Computed values

The (010) surface of Pd2Au3Sn2 in C2/m (8.7 Å film) was studied in r2SCAN (remark: doubtful), where its N(E) within ~0.2 eV of E$_{F}$ equals 0.346 states/eV per atom.
ScAlCl$_{6}$ in No. 146 was studied in GLLB-SC, where its computed electronic band gap equals 6.49 eV.
Within MACE-MPA-0 (machine-learned potential), Mg$_{4}$Au$_{3}$Cu in No. 166 is found to have an average volume per atom of 17.4 Å3/atom.
The (100) surface of SrPtAl$_{2}$Si in No. 107 (8.4 Å film) was studied in PET-OMAD-S (machine-learned potential), where its specific surface energy equals 1.13 J/m2.
IrSnSe$_{4}$ in No. 12 was studied in rVV10, where its N(E) within ~0.2 eV of E$_{F}$ equals 0.676 states/eV per atom, its arithmetic mean of the Voigt and Reuss shear moduli equals 15.47 GPa, its Young's modulus (Voigt–Reuss–Hill average) equals 41.72 GPa and its Poisson's ratio (Hill) equals 0.348.
The (100) surface of CaCu$_{2}$Al$_{2}$ in No. 139 (4.1 Å film) was studied in LDA, where its electron work function equals 3.26 eV.
Within PBEsol, the (10$\bar{1}$0) surface of CaPt$_{2}$In in No. 194 (7.9 Å film) (remark: doubtful) is found to have a N(E) within ~0.2 eV of E$_{F}$ of 0.470 states/eV per atom.
The (111) surface of Sc$_{6}$In$_{2}$O in No. 225 (10.3 Å film) was studied in HSE06, where its computed electronic band gap equals 0.00 eV.
Within r2SCAN+rVV10, Co$_{2}$PtCu$_{5}$ in No. 65 is found to have a N(E) within ~0.4 eV of E$_{F}$ of 0.551 states/eV per atom, a spin polarization near the Fermi level of -48.41 % and a maximum site-projected spin moment of 2.032 μB.
Sn substituting for In in NiCu2In in P4/mmm (1 in 8) was studied in optB88-vdW, where its N(E) within ~0.4 eV of E$_{F}$ equals 0.451 states/eV per atom.
Within HSE06, CoFeGe4 in Cmmm is found to have a computed electronic band gap of 0.00 eV.
Within MS-B86bl, the (100) surface of D0a NbPt$_{3}$ (9.1 Å film) is found to have an electron work function of 4.96 eV.